When antipolar orthorhombic (Pbca) Hf0.5Zr0.5O2 with Ba on 3.12% of the cation sites and compensating vacancies on 1.56% of the O sites (clamped to the polar phase's (001) plane at 0% biaxial strain, in its own lowest orientation, one quasi-random Zr16Hf15BaO63 cell) is calculated with HSE06 on r²SCAN+rVV10 geometries (remark: not checked against measurements), the theoretical energy gap (counting any defect levels) is 5.52 eV.